When the band of the wag of CH2 bonded to two C (one mode per cell) at the reacting site before the step O-H* + O-Si(nPr)Cl2* → (O)2Si(nPr)Cl* + HCl (earlier: Si(nPr)Cl3 binds at O-H and loses Cl as HCl) on amorphous SiO2 with 4.1 OH per nm² (1.5 nm² cell) is calculated with rev-vdW-DF2 (remark: not checked against measurements; one small patch, and a learned potential made the glass), the infrared intensity (per cell, field normal to the surface) is 0.2 km/mol.